DFT results

OH-terminated anatase TiO2(001) (4.7 terminal OH nm⁻²), surface Ti atom (bonded to 5 O, and to O of the adsorbate; 1.6 Å below the adsorbate-free surface's top heavy atom) beside intact adsorbed H2O2, 0.78 nm⁻² coverage; PBEsol ΔSCF on r2SCAN+rVV10 geometries (remark: the real surface's full reconstruction is left out; its calibration, in a metal, may not carry over; less sure for a transition metal in a compound); binding energy Eb of the titanium 2p3/2 level with respect to the vacuum level of the surface without adsorbates (calibrated to one measured line): 463.04 eV